First-principles data

With DFT-LDA, we obtain for hexagonal wurtzite Al0.75Sc0.25N with compensating cation and N vacancies at sublattice site fractions of 2.08% and 2.08% respectively (no applied stress, one quasirandom Al35Sc12N47 supercell, single-domain homogeneous reversal by way of the h-BN-type structure) a Ps = ΔP/2 along the c axis of 102.4 μC/cm2.
Calculations on Y-doped wurtzite Al0.67Sc0.33N with Y on 16.7% of cation sites (biaxially strained (+2%) (0001) film, single Al24Sc16Y8N48 SQS, coherent polarization reversal through the layered hexagonal phase) with DFT-LDA yield a Ps = ΔP/2 along the c axis of 63.4 μC/cm2.
With r²SCAN, we obtain for wurtzite AlN co-doped with Zn on 4.17% of cation sites and O on 4.17% of anion sites (no applied stress, one quasirandom Al46Zn2N46O2 supercell, single-domain homogeneous reversal by way of the h-BN-type structure) a Ps = ΔP/2 along the c axis of 132.9 μC/cm2.
Calculations on wurtzite AlN alloyed with Ga and Gd at 8.33% and 8.33% of the cation sites, respectively (no applied stress, one quasirandom Al40Ga4Gd4N48 supercell, single-domain homogeneous reversal by way of the h-BN-type structure) with GGA-PBEsol yield a Ps = ΔP/2 along the c axis of 127.4 μC/cm2.
Calculations on oxygen-deficient, yttrium-doped HfO2 in the polar Pca21 structure (compensating vacancies on 3.12% of O sites, dopants on 12.5% of cation sites and filling adjacent cation layers one by one along the c axis) (Hf28Y4O62 cell relaxed to zero stress, spatially uniform P reversal passing through the tetragonal configuration) with r²SCAN+rVV10 (remark: a more distorted form of the stress-free polar phase is lower) yield a Ps = ΔP/2 along the c axis of 40.5 μC/cm2, an average relative displacement of anions and cations on polarization reversal of 0.449 Å and an average dynamical charge per anion along the switching path of -1.96 e.